DFT results

formula; case; functional; remark; ¹¹⁵In C_Q [MHz]
amorphous InGaZnO4 of low density (5.53 g/cm³); "In atom (bonded to 4 O and 1 H; to 5 O without the defect; 1.90 Å from the defect) at an O vacancy holding one H (charge +1; as H on metal; the missing O was bonded to 1 In, 1 Ga and 1 Zn; nearest metals Zn at 1.9 Å, In at 2.1 Å, Ga at 2.7 Å, Zn at 3.4 Å and Zn at 3.4 Å)"; LAK on r2SCAN geometries; "such values missed their lab check, which had only other elements; a learned potential made the glass; includes a lasting rearrangement of the glass"; -265